La$_2$Pd$_3$Ga$_4$Sn in P-4m2, #115 by r2SCAN meta-GGA → interband contribution to ε$_2$ at 3 eV 10, interband contribution to ε$_2$ at 5 eV 7.7
NaNi(CO3)2 in R-3 by r²SCAN+U → interband contribution to ε$_2$ at 0.5 eV 13, interband contribution to ε$_2$ at 0.75 eV 2.8, interband contribution to ε$_2$ at 1 eV 1.4, interband contribution to ε$_2$ at 1.25 eV 1.6, interband contribution to ε$_2$ at 1.5 eV 1.3, interband contribution to ε$_2$ at 2 eV 1.1
RhPtCuGa in F-43m by r2SCAN meta-GGA → interband contribution to ε$_2$ at 0.5 eV 15, interband contribution to ε$_2$ at 0.75 eV 20, interband contribution to ε$_2$ at 1 eV 24, interband contribution to ε$_2$ at 1.25 eV 29, interband contribution to ε$_2$ at 1.5 eV 24, interband contribution to ε$_2$ at 2 eV 23
Sr$_5$AuZn$_4$ in P4/mmm, #123 by r2SCAN meta-GGA → interband contribution to ε$_2$ at 0.5 eV 67, interband contribution to ε$_2$ at 0.75 eV 38, interband contribution to ε$_2$ at 1 eV 17, interband contribution to ε$_2$ at 1.25 eV 11, interband contribution to ε$_2$ at 1.5 eV 7.1, interband contribution to ε$_2$ at 2 eV 9.2
Rh4CuZn5 in P4/mmm by r2SCAN meta-GGA → interband contribution to ε$_2$ at 3 eV 10, interband contribution to ε$_2$ at 5 eV 5.3
NiRuAl2 in Fm-3m by r2SCAN meta-GGA → interband contribution to ε$_2$ at 3 eV 11, interband contribution to ε$_2$ at 5 eV 5.0
Mg3PtAl3Si2 in P-62m by r2SCAN meta-GGA → interband contribution to ε$_2$ at 0.5 eV 4.0, interband contribution to ε$_2$ at 0.75 eV 15, interband contribution to ε$_2$ at 1 eV 19, interband contribution to ε$_2$ at 1.25 eV 15, interband contribution to ε$_2$ at 1.5 eV 21, interband contribution to ε$_2$ at 2 eV 34
Y$_3$Mg$_3$PtSi$_2$ in P-62m, #189 by r2SCAN meta-GGA → interband contribution to ε$_2$ at 3 eV 13, interband contribution to ε$_2$ at 5 eV 7.3
LaTiIr$_2$Ga in I-4m2, #119 by r2SCAN meta-GGA → interband contribution to ε$_2$ at 3 eV 17, interband contribution to ε$_2$ at 5 eV 9.5
Sc$_3$AgO in I4/mcm, #140 by r2SCAN meta-GGA → interband contribution to ε$_2$ at 3 eV 11, interband contribution to ε$_2$ at 5 eV 6.4
Y2ZrInO in P4/mmm by r2SCAN meta-GGA → interband contribution to ε$_2$ at 3 eV 9.9, interband contribution to ε$_2$ at 5 eV 6.9
La$_2$Ni$_2$Al in Immm, #71 by r2SCAN meta-GGA → interband contribution to ε$_2$ at 0.5 eV 64, interband contribution to ε$_2$ at 0.75 eV 52, interband contribution to ε$_2$ at 1 eV 40, interband contribution to ε$_2$ at 1.25 eV 33, interband contribution to ε$_2$ at 1.5 eV 29, interband contribution to ε$_2$ at 2 eV 22